Simulation summary

r2SCAN run on Y₂RuPd (1 1 1) surface (Fm-3m) finished: workfunction = 3.23 eV
r2SCAN run on YZnAsO (R-3m) finished: cell volume per atom = 17.4 A^3/atom
r2SCAN run on Sr₂PdO₃ (Immm) finished: E_form = -2.28 eV atom⁻¹
VASP (mBJ) run on 1.6 µm layer of doped (1 × 10¹⁵/cm³) GaP finished: reverse breakdown voltage = 82.0 V, electron drift velocity v_d at breakdown = 0.680 10⁷ cm/s
r²SCAN+rVV10 run on Ba₃PN (1 0 -2) surface (P2₁/c) finished: γ_surf = 0.52 J m⁻²
r2SCAN run on RaBaPt₂P₂ (P2₁) finished: E_form = -1.19 eV atom⁻¹
a learned potential, on a structure that the potential relaxed and DFT didn't run on TlCuSiTe₄ (I-4) finished: volume after relaxation with a machine-learning interatomic potential instead of DFT = 29.65 A^3/atom, MLIP formation energy (MLIP-relaxed structure, no DFT relaxation) = -0.135 eV atom⁻¹, ML-potential decomposition energy (negative if stable, structure relaxed by the potential and not by DFT) = 22 meV per atom
r2SCAN run on ZrCuGe₂ (P4/nmm) finished: net magnetic moment μ = 0.00 μB/atom
r²SCAN, from the elastic constants run on LiGaSi2N4 (I-4) finished: compressional wave speed in the polycrystal = 9.64 km s⁻¹, S-wave velocity V_S of the polycrystalline aggregate = 5.69 km s⁻¹, elastic Debye temperature = 864 K
r²SCAN+rVV10 run on MgH₂F₄ (02-21) surface (R-3) finished: γ_surf = 0.32 J m⁻²
r2SCAN run on Rh₃Te₂ (Cmcm) finished: net magnetic moment μ = 0.00 μB/atom
PBEsol slabs in finite fields run on SrIrO₃/AO-terminated BaZrO₃ heterostructure at a strain of −2% finished: dead-layer EOT = 0.367 Å of SiO₂, capacitor EOT = 1.22 angstrom
HSE (33% exact exchange) run on SnSe:Na (N_Na = 10^19.9 cm⁻³, T_growth = 700 °C, anion share = 1) finished: acceptor ionisation energy = 0.00300 eV
r²SCAN+rVV10 run on CsAcTe₂ (Fm-3m) finished: E_form = -1.52 eV atom⁻¹
diffusion Monte Carlo on cohesion (with LDA's fixed nodes) run on RbCaAs (P4/nmm) finished: atomisation energy per atom calculated with diffusion QMC = 2.85 eV atom⁻¹
r2SCAN run on ScMg2 (Cmcm) (remark: the magnetic order is undecided) finished: net magnetic moment μ = 0.16 μB/atom
VASP (PBEsol) run on Σ5(310) Al boundary containing Co solute finished: grain boundary energy = 0.046 J m⁻², interface separation work (W_sep) = 2.18 J m⁻², segregation energy for the most loosely bound solute = -0.827 eV, grain boundary expansion = 0.481 angstrom
r2SCAN run on NaNb₃O₃ (1 0 0) surface (Pm-3m) finished: γ_surf = 1.15 J m⁻²
r²SCAN, with faces that PET-OMat relaxed and DFT didn't run on SrCeN₂ (R-3m) finished: energy of formation for a particle size of 5 nm, from surface slabs optimised solely by an ML potential = -1.309 eV atom⁻¹
r2SCAN run on BaRu₂GeAs (I4mm) finished: E_form = -0.66 eV atom⁻¹
r²SCAN+rVV10 run on ThCoSi3 (I4mm) finished: net magnetic moment μ = 0.00 μB/atom
HSE06 run on Bi2ZnO6 (P-31m) finished: calculated band gap E_g = 1.14 eV [experiment: Bi2ZnO6 (P42/mnm): optical gap = 1.7 eV (diffuse reflectance)]
r²SCAN+rVV10 run on CsNO₂ (1 0 -1) surface (Cm) (remark: may be polar) finished: γ_surf = 0.25 J m⁻²
HSE06 run on threefold-coordinated oxygen vacancy adjacent to Ta and Y in polar HfO₂ at Δμ(O) = −2 eV finished: thermal trap depth (1st electron) = 2.80 eV, E_relax for the first trapped electron = 1.09 eV, effective electron correlation energy U = 0.673 eV, binding energy (BE) = 0.0695 eV
r²SCAN solubility by mass action in a pair-diffusion simulation run on Si:As (20 nm, 4×10²⁰ cm⁻³) on Si:Ga (1×10¹⁸ cm⁻³) annealed for 0.02 s at 1200 °C finished: active dopant concentration at the surface = 16.5 10¹⁹ cm⁻³
r2SCAN run on Rb₂U₂O₇ (P2₁/c) finished: net magnetic moment μ = 0.00 μB/atom
r²SCAN+rVV10 run on Bi₂CdO₆ (P-31m) finished: density = 8.31 g cm⁻³, decomposition energy (negative if stable) = 70 meV per atom, E_coh = 3.63 eV atom⁻¹
RPBE run on KSrFe4P4 (Cmmm), (001) surface finished: DFT-RPBE adsorption energy E_ads of N = -1.55 eV
Our DFT code (r²SCAN) run on TiN-gated HfO₂/SiO₂ stack (t_HfO₂ = 2.75 nm, t_SiO₂ = 0.4 nm, Al ×2 and Sc ×1 in cap plane, V_O ×3 in O plane, vacancy ×4 in contact plane) finished: V_th = 0.959 V, log10 gate leakage = -13.5 A/cm², Q_ch/q = 3.96e-05 10¹²/cm², Φ_m,eff = 5.16 eV
HSE06 run on Rb₃Cu₃Sb₂ (R-3m) finished: calculated minimum direct energy gap = 1.89 eV
RPBE run on Rh2Ir2Be3 (I4/mmm), (001) surface finished: DFT-RPBE adsorption energy E_ads of N = -0.54 eV, DFT-RPBE adsorption energy E_ads of O = 0.55 eV, difference in energy of adsorption (N minus O) at the GGA-RPBE level = -1.09 eV
r²SCAN+rVV10 run on LaI₂ (C2/m) finished: E_form = -1.62 eV atom⁻¹